First-principles data

Calculations on gaseous RuCpH(CO)2 (name: dicarbonyl(cyclopentadienyl)hydridoruthenium) with ωB97X-D3(BJ) yield a ∠(Cp_cent–Ru–H) of 120 deg.